Computed values

[ωB97X] GaGeS [R-3m]: calculated band gap = 5.5 eV
[hybrid DFT (HSE06)] Y3Mg [Pm-3m], on the lattice of Y3Al: calculated band gap = 0.0 eV
[PET-OMAD-S (machine-learned potential)] Ti2TaHfN4 [Cmmm] (remark: without LO-TO splitting): highest zone-center phonon = 646 cm⁻¹
[DFT (r2SCAN)] AgY2Ga [Fm-3m], on the lattice of MgY2Ag: mean distance to the nearest neighbour = 3.215 Å, mean distance from the Ga site to its 8 nearest neighbours = 3.215 Å